Calculated properties

A Ga atom (bonded to 4 O; 3.22 Å from the defect) at an O vacancy holding one H (charge +1; as H on metal; the missing O was bonded to 1 In, 1 Ga and 1 Zn; nearest metals Ga at 1.8 Å, Zn at 1.9 Å, In at 2.2 Å, Zn at 3.2 Å and Ga at 3.2 Å) in InGaZnO₄ quenched into the amorphous state at 270 K ps⁻¹ was studied in r2SCAN (remark: not checked against measurements; a learned potential made the glass; without the cell's charged background, about 0.2 eV higher per unit of positive charge; with the core hole its sign may differ), where its Ga 1s binding energy shift without final-state effects, relative to the Ga average in the defect-free film equals 0.33 eV and its ΔEB(Ga 1s, initial state) with respect to the same site in the defect-free cell equals 0.03 eV.